Calculated properties

| Compound | Space group | System | Functional | Remark | Result |
|---|---|---|---|---|---|
| the reactant complex of the gas-phase reaction Ru(acac)2(CO)2 + C6H5OH → Ru(OC6H5)(acac)(CO)2 + Hacac | - | singlet; second reactant: a molecular model of a phenolic hydroxyl; surface modeled: an oxidised carbon mask, or a resist; Hacac: acetylacetone (enol), acac: acetylacetonate | PBE0-D3(BJ)//ωB97X-D3(BJ) | not checked against measurements | ΔH(298 K) relative to separated reactants -47.7 kJ mol⁻¹ |
| reaction Sc(Me-amd)3* → Sc(Me-amd)2* + Me-amd* on Al/Sc-terminated Al3Sc(111) precovered with 6.9 H per nm² | - | 2.03 nm² cell, Me-amd: N,N'-dimethylacetamidinate | harmonic transition-state theory on r2SCAN+rVV10//rev-vdW-DF2 | the same calculation in rev-vdW-DF2 missed its lab check on clean surfaces' barriers; the layer rearranges into a higher form than its reference, and a lower one may exist; the search may have missed a lower arrangement of the layer; may be too fast, as any rise to the separated fragments isn't counted | log10 of the rate constant of the forward reaction in s⁻¹ at 200 °C 9.4; log10 of the rate constant of the forward reaction in s⁻¹ at 300 °C 10.0; log10 of the rate constant of the forward reaction in s⁻¹ at 400 °C 10.4; log10 of the probability of reaction per impinging gas molecule at 300 °C, provided the layer does not block it 0.0 |
| the reaction cyclo[C(CHCHO)CHCHCHCH]* → cyclo[C(CHCH)CHCHCHCH]* + O* on Rh(100) | - | - | rev-vdW-DF2 | not checked against measurements | ΔE_r (each adsorbed species calculated separately) -0.01 eV |
| MgO | - | N-Na pair (N_O–Na_Mg), Q = +1, S = 1/2, point group ~Cs | r2SCAN on HSE06 geometries | this charge is never the stable one | combined contribution of all magnesium atoms to the net spin magnetisation 0.04 electrons; combined contribution of all nitrogen atoms to the net spin magnetisation 0.71 electrons; combined contribution of all sodium atoms to the net spin magnetisation 0.00 electrons; combined contribution of all oxygen atoms to the net spin magnetisation 0.25 electrons |
| reaction Ni(CH3N(CH3)CH2C(CH3)O)* → Ni* + CH3N(CH3)CH2C(CH3)O* on Ni/Si-terminated NiSi(010) (axes b < a < c) | - | - | RPBE//rev-vdW-DF2 | this method puts whole depositions too far uphill | ΔE_r (each adsorbed species calculated separately) -0.16 eV |
| monoclinic ZrO₂ | - | Nb-F pair (Nb_Zr–Fᵢ), charge -1, spin 1/2, about C1 symmetry, nucleus: O with 3 Zr at 2.16 to 2.26 Å and 1 Nb at 2.19 Å, 2.19 Å from the atom with the most spin | r2SCAN on HSE06 geometries | - | e²qQ/h for ¹⁷O -0.81 MHz; net spin within the atom's Voronoi cell 0.035 electrons |
| bixbyite In2O3 | Ia-3 | Zr on In's site next to a vacancy of In, charge -1, spin 1/2, on the In site with 6 O at a mean 2.18 Å and the In site with 6 O at a mean 2.19 Å, about C1 symmetry, nucleus: In with 6 O at 2.14 to 2.20 Å, 4.51 Å from the atom with the most spin | DD-PBE0 on HSE06 geometries | this charge is never the stable one | C_Q(¹¹⁵In) 149 MHz; net spin within the atom's Voronoi cell 0.000 electrons |
| amorphous In-Zn oxide (In:Zn = 1:3) | - | In atom (bonded to 6 O; 2.60 Å from the defect) at interstitial H (charge +1; as a hydroxyl; nearest metals Zn at 2.4 Å, Zn at 2.4 Å, Zn at 2.6 Å, In at 2.6 Å and In at 2.9 Å) | r2SCAN meta-GGA | not checked against measurements; a learned potential made the glass; without the cell's charged background, about 0.2 eV higher per unit of positive charge; with the core hole its sign may differ | initial-state In 1s core-level shift (CLS) from the mean In binding energy in the defect-free film -0.11 eV; ΔE_B(In 1s, initial state) with respect to the same site in the defect-free cell 0.06 eV |
| hydroxylated α-Al₂O₃(0001) (15.3 bridging OH/nm²) | - | F atom (in F4W; bonded to W; one of 4 alike) of the adsorbed product of the step O-H* + O-WF5* → (O)2WF4* + HF (earlier: WF6 binds at O-H and loses F as HF), at a coverage of 0.73/nm² | PBEsol ΔSCF on r2SCAN+rVV10 geometries | not checked against measurements; the product may have lower forms | F 1s core-electron binding energy shift (ΔCEBE) relative to F bound to W in an isolated WF₆ molecule -4.52 eV |
| two-HF pathway for Si–O cleavage in the Si(OSiH₃)(OH)F-OSiH₃ model of SiO₂ in aqueous solution | - | associative reaction path, 1 M etchant as a preformed complex, 3 added explicit waters | ωB97M-V/SMD//B3LYP-D4 | this method missed its lab check | E_el(reactant complex) − E_el(separated reactants) -42.2 kJ mol⁻¹; E_el(TS1, Si-F formation) − E_el(separated reactants) -27.8 kJ mol⁻¹; electronic energy ΔE of the first intermediate (an adduct) with the separated reactants as zero -47.4 kJ mol⁻¹; relative electronic energy of TS2 (3 H transfers, separated reactants as zero) -23.8 kJ mol⁻¹; electronic energy of the second intermediate (adduct) relative to the isolated reactants -30.9 kJ mol⁻¹; relative electronic energy of TS3 (Si-O scission, separated reactants set to zero) -27.6 kJ mol⁻¹ |
| amorphous 2:1:2 indium-gallium-zinc oxide | - | O atom (bonded to 2 In and 1 Zn; 3.13 Å from the defect) at an O vacancy (charge 0; the missing O was bonded to 2 In and 2 Ga; nearest metals In at 1.9 Å, Ga at 2.1 Å, Ga at 2.2 Å, In at 2.4 Å and Zn at 2.9 Å) | r2SCAN meta-GGA | such values missed their lab check; a learned potential made the glass; it may ionize in a larger cell | ¹⁷O NMR quadrupolar coupling parameter C_Q -4.57 MHz; electric-field-gradient (EFG) asymmetry η 0.68 |
| elementary reaction ZrF₄(ads) + AlCl₂(ads) → AlCl₂F(ads) + ZrF₃(ads) on the Al-terminated (110) surface of ZrAl₃ (D0_23) | - | - | rev-vdW-DF2 | this method missed its lab check | activation barrier with respect to the separately adsorbed reactants 0.70 eV |